First-principles data

orthorhombic Ca2Pd3In5 (Cmc2_1, #36) was studied in DFT (r2SCAN), where its maximum ρλ over the transport axes equals 37.8 ×10⁻¹⁶ Ω m².
hexagonal Mg14HfBi (P-6m2, #187) was studied in DFT (r2SCAN), where its maximum ρλ over the transport axes equals 27.8 ×10⁻¹⁶ Ω m².
Within DFT (r2SCAN), monoclinic HfPd2Au4 (C2/m, #12) is found to have a maximum ρλ over the transport axes of 21.2 ×10⁻¹⁶ Ω m².
Within DFT (r2SCAN), tetragonal Mg8PdIn2 (I4/mmm, #139) is found to have a maximum ρλ over the transport axes of 24.2 ×10⁻¹⁶ Ω m².
Within DFT (r2SCAN), Sc4GeSe2 (Cmcm) is found to have a maximum ρλ over the transport axes of 42.1 ×10⁻¹⁶ Ω m² and a degree of transport spin polarisation of 8 %.
Within DFT (r2SCAN), monoclinic Ba8IrPdAu2 (P2/m, #10) is found to have a maximum ρλ over the transport axes of 61.6 ×10⁻¹⁶ Ω m².
Within DFT (r2SCAN), rhombohedral Yb3Pd4 (R-3, #148) is found to have a maximum ρλ over the transport axes of 24.0 ×10⁻¹⁶ Ω m² and a degree of transport spin polarisation of 74 %.
Within DFT (r2SCAN), Ti2MnIr2CuGa2 (P-4m2) is found to have a maximum ρλ over the transport axes of 61.6 ×10⁻¹⁶ Ω m².